DFT results

Calculations on monoclinic Gd<sub>3</sub>Na<sub>2</sub>RbS<sub>6</sub> (#12) with PBEsol+SOC yield a calculated energy gap of 1.59 eV. With HSE06, we obtain for rhombohedral ordered Cd<sub>0.4</sub>Zn<sub>0.6</sub>S (#160) a calculated minimum direct band gap of 2.456 eV. With PBEsol, we obtain for tetragonal Cl<sub>2</sub>Mg (#122) (remark: doubtful) a lattice constant a of 6.051 Å, a lattice parameter c of 10.10 Å and a mass density of 1.710 g/cm^3. When Cl2Mg (chloromagnesite, R-3m) is measured, the density is 2.325 g/cm³. With r2SCAN+SOC, we obtain for hexagonal InPdSr (#187) a DOS within ~0.2 eV of E<sub>F</sub> of 0.633 states/eV per atom and a ⟨v<sub>F</sub>⟩ of 5.835 10⁵ m/s.